DFT results

the reaction CH3CHCH* → CH3CCH* + H* on Al-terminated Al3Ta(110) by harmonic transition-state theory on rev-vdW-DF2 (remark: this method missed its lab check on barriers) → log10 of the forward rate constant in s⁻¹ (200 °C) 2.3, log10 of the forward rate constant in s⁻¹ (300 °C) 4.0, log10 of the forward rate constant in s⁻¹ (400 °C) 5.2, log10 of the backward rate constant in s⁻¹ (300 °C, per site at unit coverages) 8.7
isolated neutral Cs–La atom pair, lowest electronic state found, spin-unrestricted by scalar-relativistic MP2 (remark: unlike r2SCAN's) → net number of unpaired spins (0.9 Å apart) 0.00, net number of unpaired spins (1 Å apart) 0.00, net number of unpaired spins (1.3 Å apart) 2, net number of unpaired spins (1.4 Å apart) 0.00, net number of unpaired spins (1.5 Å apart) 2, net number of unpaired spins (1.6 Å apart) 2
gas-phase reaction Se(NEt2)2 → Se(NEt2) + NEt2 by PBE0-D3(BJ) (remark: not checked against measurements) → bond dissociation enthalpy at 298 K 159.8 kJ/mol, reaction entropy at 298 K and 1 bar 207 J/(mol K)
the gas-phase reaction In(triaz) → In + triaz, triaz: 1,3-diisopropyltriazenido by ωB97M(2)//PBE0-D3(BJ) (remark: not checked against measurements; spin-orbit coupling is treated only roughly) → bond dissociation enthalpy at 298 K 308.2 kJ/mol